DFT results

When TaWMo2As4 [Pmm2] is calculated with DFT (PBE), the N(E) within ~0.4 eV of E_F is 0.521 states/eV per atom.
We ran rev-vdW-DF2 on Mo2 S1 Se7 V2 [P3m1, No. 156] and found that its N(E) within ~0.4 eV of E_F is 0.317 states/eV per atom, its spin polarization around the Fermi energy is -17.44 % and its maximum atom-resolved spin moment is 0.837 μ_B.
We ran DFT (PBE) on Co1 Fe3 Ni5 Pt3 [Pmmm, No. 47] (sheared by +2.25% between the [001] and [100] axes) and found that its N(E) within ~0.4 eV of E_F is 0.889 states/eV per atom, its spin polarization around the Fermi energy is -50.85 % and its maximum atom-resolved spin moment is 2.969 μ_B.
We ran SCAN on ordered NiSi0.25Ge0.75 [Pmn21, No. 31] (+3% axial strain in the [001] direction) and found that its N(E) within ~0.4 eV of E_F is 0.318 states/eV per atom.